First-principles data

triclinic AsNbO4 (space group No. 2), 2D form, thickness 1 layer by r²SCAN+D3(BJ)-ATM -> formation enthalpy -2.16 eV atom⁻¹
FeCoAl2 (space group Fm-3m), (110) surface, 4.0 Å film by PBEsol -> surface energy 2.34 J/m2
hexagonal PbFe3Ge2 (space group No. 191) by r²SCAN -> total magnetic moment per atom 1.05 Bohr magnetons per atom
Ag2CO3 (space group P21/m), Co substituting for C, 1 in 6 by PBEsol (remark: doubtful: the moment doesn't fit the electron count, so bands are partly filled on this k-mesh) -> total magnetic moment per cell 3.833 μB, largest atomic spin magnetic moment 2.426 μB
Al5NiCo2Ir2, (110)-oriented slab, ~8 Å slab cut parallel to {101} of the tetragonal parent structure, with Ag occupying the outermost Al sites by r²SCAN (remark: doubtful) -> work function φ 4.36 eV
beta-CuPd by r²SCAN+SOC -> density of electronic states g(E) within roughly 0.4 eV on either side of the Fermi level 0.971 states/eV per atom
monoclinic CoTa2Si2 (space group No. 12) by SevenNet-0 (machine-learned potential) -> bulk elastic modulus 213 GPa
monoclinic CrPO4F (space group No. 15) by HSE06 (remark: doubtful) -> calculated largest energy gap near the Fermi level 1.306 eV
tetragonal RhTi2 (001) surface (space group No. 139), film 9.7 angstroms in thickness by r²SCAN+D3(BJ)-ATM -> work function φ 4.19 eV
orthorhombic ordered Mg0.5Cd0.5CuO2 (space group No. 65) by r²SCAN -> density ρ 6.675 g/cc, ⟨dNN⟩ 2.114 angstrom, a 6.189 angstrom, unit cell dimension b 8.631 angstrom, c-axis lattice parameter 3.053 angstrom, avg. distance from Cd to its 6 NNs 2.269 angstrom
monoclinic ordered Y3Ta0.5Nb0.5O7 (space group No. 12), neutral Nb_i defect, supercell of 44 atoms by HSE06 -> calculated largest energy gap near the Fermi level 2.409 eV, calculated gap between the highest occupied and lowest unoccupied levels 1.928 eV, total magnetic moment per cell 1 μB, largest atomic spin magnetic moment 0.500 μB
hexagonal In2PdIrMg4 (11-20) surface (space group No. 187), film 9.2 angstroms in thickness by LDA -> work function φ 3.86 eV
Sc3Zn2In (space group P4/mmm), (110) surface, 11.7 Å film by HSE06 (remark: doubtful: it includes the strain energy of another functional's geometry) -> surface energy 1.33 J/m2
monoclinic NiPd2VGe2 (001) surface (space group No. 11), film 14.4 angstroms in thickness by r²SCAN -> density of electronic states g(E) within roughly 0.2 eV on either side of the Fermi level 0.488 states/eV per atom, spin polarization around the Fermi energy 11.75 %, largest atomic spin magnetic moment 2.259 μB
tetragonal Rh3MnMg2 (space group No. 123), neutral Mn_Rh defect (8-fold site), 24-atom supercell, referenced to the pure elements by vdW-DF2 (remark: doubtful: it includes the strain energy of another functional's geometry) -> ΔEf 1.57 eV
MnCuGa (space group P-6m2), (11-20) surface, 10.2 Å film by HSEsol (remark: doubtful: it includes the strain energy of another functional's geometry) -> surface energy 1.38 J/m2
monoclinic Al4SrO7 (space group No. 15), Lu_Sr defect, 1 of 4 replaced by HSE06 -> calculated largest energy gap near the Fermi level 5.247 eV, calculated gap between the highest occupied and lowest unoccupied levels 0.000 eV; vs experiment: Al4SrO7 (C2/c): optical gap 5.11 eV (powder, doped with 15% Dy3+, combustion synthesis, UV absorption)
In2SbTe (space group P4/mmm), (110) surface, 12.2 Å film by PBEsol -> surface energy 0.31 J/m2
tetragonal Zn2WTi3 (space group No. 123), Hg_Zn defect, 1 of 8 replaced by PET-MAD-S 1.6 (machine-learned potential) -> energy of substitution 0.41 eV
orthorhombic Al2B4N3P3 (space group No. 21) by r²SCAN -> a 4.509 angstrom, unit cell dimension b 13.44 angstrom, c-axis lattice parameter 4.053 angstrom
tetragonal Al3Rh2Ir (space group No. 123), neutral Ir_Al defect (next to 8 Rh), 24-atom supercell, referenced to the pure elements by MS-B86bl (remark: doubtful: it includes the strain energy of another functional's geometry) -> ΔEf 3.98 eV
monoclinic Al3Ru5Ti2 (space group No. 10) by r²SCAN -> atomic volume 13.7 Å3/atom
rhombohedral NiPdPtFe (11-20) surface (space group No. 160), film 8.0 angstroms in thickness by r²SCAN -> work function φ 4.62 eV
orthorhombic InBi3S6 (space group No. 36), neutral v_Bi defect (site 1 of 2), supercell of 40 atoms by BEEF-vdW -> calculated largest energy gap near the Fermi level 0.729 eV, calculated gap between the highest occupied and lowest unoccupied levels 0.000 eV